Calculated properties

* NiSi (nickel monosilicide) [No. 59], (010)-oriented surface, 4.9 Å thick: PBE workfunction 4.61 eV [expt.: NiSi (Pnma): work function 4.84 eV (approximate value)]
* WAl<sub>5</sub> (10-10) [No. 182], 4.2 Å thick: LDA workfunction 4.70 eV
* TaAsP (100) [No. 12], 8.0 Å thick: PBEsol workfunction 5.02 eV
* ZnAl<sub>2</sub> (10-10) [No. 164], 12.1 Å thick: r2SCAN+D4 workfunction 4.29 eV